Calculated properties

Within PBEsol ΔSCF on r2SCAN geometries, the V(O)-In(Sn) complex in tetragonal SnO (charge -1, atom: Sn with 3 O at 2.24 to 2.29 Å, 2.1 Å from the defect) (remark: such values missed their lab check, which had only other elements; less sure, as charge may have moved towards the hole) is found to have a Sn 3d core-level binding energy shift from the defect-free crystal of -0.65 eV. Within r2SCAN-D4//ωB97X-D3(BJ), the gas-phase dissociative ionization e⁻ + NbCl5(SMe2) → NbCl5 + Me2S⁺ + 2 e⁻ (remark: not checked against measurements) is found to have a thermochemical reaction threshold ΔE(0 K) of 9.21 eV. Within LAK with a full core hole on r2SCAN geometries, an O atom (neighbours Ga at 1.82 Å (which has 4 O), Ga at 1.91 Å (5 O), In at 2.12 Å (6 O)) in amorphous indium gallium oxide with an atomic In:Ga ratio of 1:2 (defect-free, quenched sample 6, 1 eV broadening, energy scale calibrated to ZnO's measured peak) (remark: not checked against measurements; a learned potential made the glass) is found to have an oxygen K-edge photoabsorption cross section at peak 1 of 3 of 0.78 Mb, a σ_abs at O K-edge peak 2 of 3 of 0.98 Mb and a photoabsorption cross-section σ at the 3rd of 3 O K-edge peaks of 0.65 Mb. the second transition state in the aqueous oxidation of the Ge-Ge bond of Ge(OH)2-Ge on an edge of a ten-atom cage cut from germanium and capped with H, as on a (100) face (a cluster model of germanium) by peracetic acid (3 further explicit waters, etchant at 1 mol/L, multistep oxidation; at this point: H transfer) was studied in B3LYP-D4/C-PCM, where its Ge–Ge distance to the leaving group equals 2.440 Å and its imaginary frequency magnitude equals 604 cm^-1. a freestanding (110)-oriented monoclinic Hf0.5Zr0.5O2 (P21/c) thin film with a thickness of 8 cation layers (Hf and Zr in alternate planes, with 1 HF taken up on each face per 38 Å² cell) was studied in LDA on r2SCAN+rVV10 geometries (remark: not checked against measurements), where its surface energy σ (mean of both faces, relative to the crystal and free HF at 0 K) equals 0.58 J/m², its energy measured from the monoclinic (P21/c) bulk and a reservoir of free HF at 0 K equals 172.7 meV per cation, its total energy of the corresponding bulk phase relative to the bulk m-phase (P21/c) equals 0.3 meV per cation and its ΔE per adsorbed HF with respect to the clean film (negative when adsorption is favored) equals -2.529 eV. ZnO in the NaCl (B1) structure containing 25% lithium and 25% gallium on the metal sites (stress-free, one quasi-random Zn24Li12Ga12O48 cell) was studied in r2SCAN (remark: not checked against measurements), where its cell parameter a equals 4.207 Å. Ru(dmbd)(CO)3* → Ru(CH3C(CH)C(CH2)CH3)(CO)3* + H* on Ru(10-15) + 5.9 CO/nm² (1.69 nm² cell, dmbd: 2,3-dimethylbutadiene) was studied in rev-vdW-DF2 (remark: this method missed its lab check on clean surfaces' barriers; any barrier to entering the layer is left out), where its transition-state energy relative to the gas-phase reactant equals -3.64 eV. Cleavage along the (11-20) plane of SiC in P63mc, #186 (4H polytype, cut between atomic planes 1.54 Å apart, with Si and C outermost on both sides) was studied in PBEsol on rescaled r2SCAN geometries (remark: not checked against measurements), where its Griffith work of fracture after relaxation in a 1×1 in-plane cell (both fracture surfaces together) equals 5.99 J/m², its rigid decohesion energy (sum over both surfaces, no relaxation) equals 7.38 J/m² and its ideal cleavage strength (rigid separation, estimated at the opening where the r2SCAN stress peaks) equals 56.0 GPa. Within HSE06, an In-vacancy defect near the interface of pseudomorphically strained In0.5Ga0.5As on InP(001) (3.7 Å into the InP from interface 1, at a site bonded to 4 P) (remark: one site in one model; one charge is only metastable; the defect moves or rebonds away from this site; this method missed its lab check) is found to have a defect transition level (+1/-3) above EV of InP of 1.06 eV and an EC − Et (+1/-3, InP) of 0.26 eV. Within HSE06 + transition-state theory with a kT/h prefactor, an O vacancy in the interface region of GeO2 on Ge(001), model 2 (1.5 Å into the Ge from interface 1, total charge 0, reaction: Ge-Ge + H2 → Ge-H + H-Ge) (remark: one path at one site in one model; not checked against measurements) is found to have a log₁₀ of the forward reaction rate (s⁻¹) including zero-point energy at 125 °C of -19.2 and a log₁₀ of the forward reaction rate (s⁻¹) including zero-point energy at 400 °C of -5.9. a Pt monomer at a close-packed step on Ir(100) was studied in transition-state theory on PBEsol with r2SCAN+rVV10's prefactor (remark: the same calculation in r2SCAN+rVV10 missed its lab check on barriers; the prefactor is assumed, and may be tenfold off), where its exchange rate per path for step descent at 25 °C equals 5.1e-17 s⁻¹, its exchange rate per path for step descent at 100 °C equals 2.9e-11 s⁻¹, its exchange rate per path for step descent at 250 °C equals 0.00010 s⁻¹ and its exchange rate per path for step descent at 400 °C equals 0.43 s⁻¹. The mean spectrum of 8 random O atoms in amorphous In-Zn oxide (In:Zn = 1:3) (defect-free, quenched sample 7, 1 eV broadening, energy scale calibrated to ZnO's measured peak) was studied in r2SCAN with half a core hole (remark: not checked against measurements; a learned potential made the glass), where its O K-edge peak absorption cross section (single peak) equals 1.04 Mb. Within ωB97M-V/C-PCM//B3LYP-D4, Si-Ge bond breaking by NH2O⁻(aq) in SiGe modeled as a SiH(GeH3)(OH)-GeH3 cluster (3 further explicit waters, etchant at 1 mol/L, associative path) (remark: this method missed its lab check; ωB97M-V's barriers for Ge and SiGe are far above those from measured etch rates) is found to have a Gibbs free energy of activation ΔG‡ at 25 °C for the greatest climb from the reactants or any previously reached minimum of 37.9 kJ/mol and a log10 k (Eyring, per bond, k in s⁻¹, 25 °C, 1 M etchant) of 6.1. Hf(HI)NI3 adsorbed on Hf/N-terminated HfN(100) was studied in optB88-vdW//rev-vdW-DF2 (remark: the same calculation in rev-vdW-DF2 missed its lab check), where its ΔE_form (ref. Hf(s), HI(g), NH3(g), H2(g)) equals -9.32 eV. Within rev-vdW-DF2, the decomposition of surface-bound SiHBr2 to surface-bound SiBr2 and hydrogen adatom on W(110) (remark: this method missed its lab check; a reactant or product has no intact minimum; further bonds break past the saddle) is found to have a forward activation barrier from the adsorbed reactant of 0.12 eV. The H(i)-Ta(Zr) complex in monoclinic ZrO2 (charge +1, spin 1/2, about C1 symmetry, nucleus: Zr with 7 O at 2.05 to 2.28 Å, 3.43 Å from the atom with the most spin) was studied in r2SCAN on HSE06 geometries (remark: hardly checked against measurements for such a metal; this charge is never the stable one; the isotropic part lacks core polarization; in a test radical the isotropic part was over 25% off the all-electron value), where its ⁹¹Zr dipolar hyperfine term T (A∥ = a_iso + 2T) equals -0.25 MHz. nitrogen on the oxygen site with added hydrogen near the interface of a-Al2O3 on a-InGa3Zn2O8 (0.2 Å into the amorphous InGa3Zn2O8 from interface 1) was studied in HSE06 (remark: one site in one model; the passivant doesn't stay bonded at the defect; this method missed its lab check), where its 14N isotropic hyperfine interaction at the main spin-bearing atom, charge state +4 equals 15.7 MHz. Within BEEF-vdW on rev-vdW-DF2 geometries, an ordered monolayer of the sulfonic acid C12H26O3S (R-SO3H → RSO3* + H*, R = dodecyl, H* on a surface anion) on clean rutile TiO2(110) (2.61 molecules per nm², 1 per cell) (remark: this kind of calculation missed its lab check; sensitive to the slab's thickness; such changes were mostly too negative) is found to have a coating-induced work function change Δφ from the vacuum level shift under flat-band conditions of -0.60 eV. Gallium-site vanadium in β-Ga2O3 (charge +1, spin 1/2, on the Ga site with 6 O at a mean 2.00 Å, about Cs symmetry, nucleus: Ga with 6 O at 1.93 to 2.08 Å, 3.07 Å from the atom with the most spin, mean of 2 alike) was studied in PBEsol on HSE06 geometries, where its e²qQ/h for ⁶⁹Ga equals 14.6 MHz and its Voronoi atomic spin population ρ equals 0.010 electrons. One impact of a neutral 25 eV O atom on clean Cu(111) (incident along the normal, on a line that passes 0.71 Å from Cu at the top and 1.90 Å from Cu at the top, slab at 0 K, at the moment of the greatest force on the projectile) was studied in r2SCAN+rVV10 on r2SCAN geometries (remark: not checked against measurements; one trajectory, not a mean), where its system potential energy measured from that of the unperturbed target and the free projectile equals 10.19 eV. An O atom (bonded to 3 In and 1 Zn; 3.92 Å from the defect) at an O vacancy holding two H (charge 0; as two H on metals; the missing O was bonded to 1 In and 2 Zn; nearest metals Zn at 2.0 Å, In at 2.0 Å, Zn at 2.3 Å, In at 3.2 Å and Ga at 3.5 Å) in amorphous oxide with a metal composition of In:Ga:Zn = 3:1:2 was studied in LAK on r2SCAN geometries (remark: such values missed their lab check; a learned potential made the glass), where its ¹⁷O quadrupole coupling C_Q (eQV_zz/h) equals -2.63 MHz. Be on Al's site next to Ca on Al's site in wurtzite AlN in P63mc (charge -1, spin 1/2, about C1 symmetry, nucleus: Ca with 5 N at 2.18 to 2.92 Å, part of the defect, 2.21 Å from the atom with the most spin) was studied in HSE06, where its eQV_zz/h for ⁴³Ca equals -2.40 MHz, its quadrupolar asymmetry parameter ηQ equals 0.41, its Voronoi atomic spin population ρ equals 0.051 electrons, its atomic s spin population ρs (PAW sphere) equals 0.009 electrons, its p-orbital spin population in the atom's PAW sphere equals 0.013 electrons and its Nd↑ − Nd↓ in the atom's PAW sphere equals 0.033 electrons. Within HSE06 on r2SCAN geometries, an O atom (bonded to 3 In and 1 Zn; 3.55 Å from the defect) at an O vacancy holding one H (charge +1; as H on metal; the missing O was bonded to 1 In, 2 Ga and 1 Zn; nearest metals Ga at 1.9 Å, In at 2.4 Å, Zn at 2.5 Å, Ga at 2.6 Å and Ga at 3.5 Å) in amorphous In-Ga-Zn oxide (In:Ga:Zn = 3:2:1) (remark: such values missed their lab check; a learned potential made the glass) is found to have a ¹⁷O quadrupole coupling C_Q (eQV_zz/h) of -2.14 MHz. An O atom (bonded to C and Si; one of 3 alike) of intact adsorbed Si(OEt)4 on p(2×2) asymmetric-dimer reconstruction of clean Ge(100) (coverage 0.78 per nm²) was studied in HSE06 ΔSCF on r2SCAN+rVV10 geometries (remark: not checked against measurements), where its shift in oxygen 1s binding energy from that of oxygen bonded to carbon and silicon in tetraethoxysilane vapour equals 0.06 eV. Within ωB97X-D3(BJ), the ligand swap between SiH2Cl2 and Si(CH3)3(N(CH3)2) in the gas phase, forming SiHCl2N(CH3)2 + SiH(CH3)3 is found to have an entropy of activation at 298 K with respect to the free reactants (singlet channel, 1 bar standard state) of -208.7 J/(mol K) and a ΔZPVE from the separated reactants to the singlet TS of 10.8 kJ/mol. Within transition-state theory on r2SCAN on r2SCAN+rVV10 geometries, one He atom in As2Se3 (amorphous) (remark: not checked against measurements; a learned potential made the glass; uncertain by an order of magnitude or more; a real film may be far more permeable; in some cells a lower path may be missing, or the top is approximate, as no saddle converged) is found to have a log10 P (P in mol m⁻¹ s⁻¹ Pa⁻¹, dilute gas, 25 °C, median of 5 cells) of -22.6, a log10 P (P in mol m⁻¹ s⁻¹ Pa⁻¹, dilute gas, 200 °C, median of 5 cells) of -19.1 and a log10 P (P in mol m⁻¹ s⁻¹ Pa⁻¹, dilute gas, 400 °C, median of 5 cells) of -17.3. Within RPBE//rev-vdW-DF2, atomic F adsorbed on Si-terminated MnP-type RhSi(011) (axes b < a < c) precovered with 10.1 F per nm² (1.58 nm² cell) (remark: the same calculation in rev-vdW-DF2 missed its lab check on clean surfaces; the surface itself rearranges; the layer has a lower arrangement that the search missed; may include a further rebuilding of the surface) is found to have a chemisorption or physisorption energy (negative if bound) of -4.60 eV. a Si vacancy near the interface of SiO2 on relaxed Si0.5Ge0.5(001) (8.9 Å into the Si0.5Ge0.5 from interface 2, at a site bonded to 2 Ge + 2 Si) was studied in HSE06 (remark: one site in one model), where its total spin magnetisation in charge state -1 equals 1 Bohr magnetons, its shortest Si-Ge distance across the vacancy in charge state -1 equals 3.14 Å and its largest atomic Hirshfeld spin population, on Si, charge state -1 equals 0.27 Bohr magnetons. Sc migration by the vacancy mechanism in MoN in Pnma (on Mo's site, paired with a vacancy of Mo, axes b < c < a) was studied in RPBE on r2SCAN geometries (remark: the same calculation in r2SCAN missed its lab check; the perfect host can distort, which makes this less sure; a structure wasn't relaxed in its final electronic state), where its diffusion activation energy at constant vacancy concentration equals 2.42 eV. the addition channel of the gas-phase WOCl4 + H2S reaction leading to W(OH)(SH)Cl4 was studied in transition-state theory with Eckart tunneling on ωB97M-V//ωB97X-D3(BJ) (remark: not checked against measurements; may be far slower at low pressure), where its log10 rate constant (cm3 molecule-1 s-1, 100 °C, high-P limit) equals -29.8, its log10 rate constant (cm3 molecule-1 s-1, 200 °C, high-P limit) equals -26.4, its log10 rate constant (cm3 molecule-1 s-1, 300 °C, high-P limit) equals -24.2 and its log10 rate constant (cm3 molecule-1 s-1, 400 °C, high-P limit) equals -22.5. Within r2SCAN, Zn,W-codoped polar orthorhombic Hf0.5Zr0.5O2 (Pca2₁) with 3.12% Zn and 3.12% W on the cation sites (stress-free, one quasi-random Hf15Zr15ZnWO64 cell, uniform polarization reversal through the tetragonal structure) (remark: the same calculation in r2SCAN+rVV10 missed its lab check; the tetragonal structure is no minimum here, so the path may pass by others; real films switch at far lower fields) is found to have an intrinsic coercive field from the maximum slope of the switching path, forward of 11.1 MV/cm and a backward intrinsic coercive field (maximum-slope estimate from the switching path) of 10.6 MV/cm. Within RPBE, a single W adatom on the Al(111) surface alloy with 25 at.% Pt in the outermost layer (remark: not checked against measurements; the search for paths was incomplete; a lower site may have been missed; the adatom is metastable, as it's lower once it enters or rearranges the surface; it may sink or react before it hops; a saddle lies slightly off the traced path; the added element's arrangement is assumed) is found to have an exchange-mechanism migration barrier of the adatom at the surface of 0.015 eV.